Computed values

| Crystal | Case | Theory | Remark | Result |
|---|---|---|---|---|
| amorphous HfO2 surface with an OH density of 6.7 nm⁻² | reaction [CH3S]* + HfCl4 → Cl* + [CH3S]HfCl3 at a full inhibitor layer of methanethiol (bound by MeSH + OH* → CH3S* + H2O; 3.3 per nm²), less one molecule per cell,, 1.19 nm² cell, gas at 10 Pa | transition-state theory on ωB97M-V//r2SCAN+rVV10 | not checked against measurements; from a constrained structure, not a true saddle; one patch of a glass that a learned potential made; the true top may be higher; with estimated vibrations | log10 of the surface reaction rate constant relative to the adsorbed state, k in s⁻¹, T = 250 °C 5.4; log10 of the reactive sticking coefficient at 250 °C 0.0 |
| clean distorted cubic-phase TaN(100) | reaction Hf(NMe2)4 → Hf(NMe2)3* + NMe2* (Hf(NMe2)4 = tetrakis(dimethylamido)hafnium) at a full inhibitor layer of aniline (bound by aniline → C6H6N* + ½ H2; 3.9 per nm²), less one molecule per cell,, 1.54 nm² cell, gas at 10 Pa | transition-state theory on r2SCAN+rVV10 | not checked against measurements; a structure isn't fully relaxed; an upper limit; from a constrained structure, not a true saddle; its electronic state is in doubt; the final products' energy is unknown; the ideal slab's distortion is peculiar to this cell; the true top may be higher; with estimated vibrations | log10 of net reaction events per site per second at 150 °C, disregarding competing reactions -33.9; log10 of net reaction events per site per second at 250 °C, disregarding competing reactions -28.8; log10 of net reaction events per site per second at 350 °C, disregarding competing reactions -25.3 |
| amorphous Si3N4 surface with 4.3 F atoms and 4.3 NH groups per nm² | reaction Ru(dmbd)(CO)3 → Ru(dmbd)(CO)2* + CO (Ru(dmbd)(CO)3 = tricarbonyl(2,3-dimethylbutadiene)ruthenium), 1.16 nm² cell | r2SCAN+rVV10 | an unconfirmed saddle; one patch of a glass that a learned potential made; the slab has a lower form | TS imaginary frequency (lower bound) 29 cm^-1; ZPE(TS) − ZPE(separated reactants) -0.03 eV |
| clean Mo(110) surface | reaction MoF6 → MoF5* + F* at a full inhibitor layer of acetylacetone (enol) (bound by Hacac → C5H7O2* + ½ H2; 3.3 per nm²), 1.54 nm² cell, gas at 10 Pa | transition-state theory on optB88-vdW//r2SCAN+rVV10 | not checked against measurements; a product has no bond to the surface, and might desorb; each molecule is taken to wait as the bound ion; the adsorbed precursor is ionized, so this holds only at about one per cell; the product can fall back, so it assumes a further step that takes 1 s; with estimated vibrations | log10 of net reaction events per site per second at 250 °C, disregarding competing reactions -5.2; log10 of net reaction events per site per second at 400 °C, disregarding competing reactions -2.8; log10 of net reaction events per site per second at 550 °C, disregarding competing reactions -4.3 |
| amorphous MoO3 with 4.1 OH per nm² (a model of molybdenum's native oxide) | reaction O-[C4H12NSi]* + Ru(EtCp)2 → O-Ru(EtCp)* + [C4H12NSi]EtCp (Ru(EtCp)2 = bis(ethylcyclopentadienyl)ruthenium) at a full inhibitor layer of bis(dimethylamino)dimethylsilane (bound by SiMe2(NMe2)2 + H* → SiC4H12N* + C2H7N; 2.0 per nm²), less one molecule per cell,, 1.46 nm² cell | r2SCAN+rVV10 | not checked against measurements; one patch of a glass that a learned potential made | E(adsorbed products) − E(separated reactants) 1.59 eV; reaction energy between isolated reactants and isolated products 2.78 eV |
| amorphous Al2O3 with 7.2 OH per nm² | reaction O-H* + MoCl5 → O-MoCl4* + HCl at a full inhibitor layer of octylphosphonic acid (bound by OctPO3H2 → OctPO3H2*; 4.5 per nm²), less one molecule per cell,, 1.11 nm² cell | HSE06-D3(BJ)//r2SCAN+rVV10 | not checked against measurements; a product has no bond to the surface, and might desorb; a surface atom is drawn up, over an unknown barrier; one patch of a glass that a learned potential made; the reference layer relaxed to a lower form; the slab has a lower form | reaction energy between isolated reactants and isolated products -0.92 eV |
| hydroxylated monoclinic ZrO2(-111) with 4.5 bridging OH nm⁻² | reaction O-H* + MoO2(acac)2 → O-MoO(OH)(acac)2* (MoO2(acac)2 = bis(acetylacetonato)dioxomolybdenum), 1.33 nm² cell, gas at 10 Pa | transition-state theory on ωB97M-V//r2SCAN+rVV10 | r2SCAN+rVV10 missed its lab check on sticking probabilities; crowded by its periodic images; includes a rearrangement of the surface; other bonds change too; the product can fall back, so it assumes a further step that takes 1 s; with estimated vibrations | log10 of net reaction events per site per second at 150 °C, disregarding competing reactions -6.7; log10 of net reaction events per site per second at 250 °C, disregarding competing reactions -3.0; log10 of net reaction events per site per second at 350 °C, disregarding competing reactions -2.5; log10 of net reaction events per site per second at 450 °C, disregarding competing reactions -4.5 |
| clean W(110) surface | reaction MoO2(acac)2 → C10H13MoO6* + H* (by C-H scission; MoO2(acac)2 = bis(acetylacetonato)dioxomolybdenum) at a full inhibitor layer of (dimethylamino)trimethylsilane (bound by SiMe3(NMe2) → SiC5H14N* + ½ H2; 2.0 per nm²), 1.48 nm² cell, gas at 10 Pa | transition-state theory on rev-vdW-DF2//r2SCAN+rVV10 | not checked against measurements; assumes that the H is carried off; with estimated vibrations | log10 of net reaction events per site per second at 150 °C, disregarding competing reactions -16.1; log10 of net reaction events per site per second at 250 °C, disregarding competing reactions -10.5; log10 of net reaction events per site per second at 350 °C, disregarding competing reactions -7.6 |